First-principles data

| Crystal | Case | Functional | Remark | C–O bond length in the adsorbate [Å] |
|---|---|---|---|---|
| Ir(Me-amd)(CO)2 adsorbed on Ir(111) precovered with 7.4 Si per nm² | 1.61 nm² cell, Me-amd: N,N'-dimethylacetamidinate | rev-vdW-DF2 | the surface itself rearranges | 1.15 |